## gas-phase ion-pair formation e⁻ + SiMe3(NEtMe) → SiMe2(NEtMe)⁺ + CH3⁻ + e⁻
CCSD(T)//ωB97X-D3(BJ) results
remark: not checked against measurements
thermochemical threshold energy at 0 K: 9.17 eV

## electron-induced dipolar dissociation of gaseous Ni(CO)(PF3) into Ni(CO)⁺ and PF3⁻
CCSD(T)//ωB97X-D3(BJ) results
remark: not checked against measurements; some of this molecule's thresholds have a large triples correction
thermochemical threshold energy at 0 K: 9.87 eV